Formula	System	Theory	Result
gaseous TeO	name: tellurium monoxide	ωB97M-V//ωB97X-D3(BJ)	contribution of tellurium 5p atomic orbitals to the molecular orbital holding the excess electron in the relaxed anion 65 %; contribution of oxygen 2p atomic orbitals to the molecular orbital holding the excess electron in the relaxed anion 31 %; excess-electron orbital RMS radius (optimised anion) 1.8 Å
gaseous TeMe	name: methyltellurium	ωB97M-V//ωB97X-D3(BJ)	contribution of tellurium 5p atomic orbitals to the molecular orbital holding the excess electron in the relaxed anion 97 %; excess-electron orbital RMS radius (optimised anion) 1.8 Å
gaseous Te(CF3)2	name: bis(trifluoromethyl)tellurium	ωB97M-V//ωB97X-D3(BJ)	contribution of tellurium 5p atomic orbitals to the molecular orbital holding the excess electron in the relaxed anion 44 %; contribution of carbon 2s atomic orbitals to the molecular orbital holding the excess electron in the relaxed anion 16 %; contribution of carbon 2p atomic orbitals to the molecular orbital holding the excess electron in the relaxed anion 15 %; contribution of fluorine 2p atomic orbitals to the molecular orbital holding the excess electron in the relaxed anion 11 %; contribution of tellurium 5s atomic orbitals to the molecular orbital holding the excess electron in the relaxed anion 7 %; weight of the relaxed anion's excess-electron orbital outside the span of the occupied free-atom shells 8 %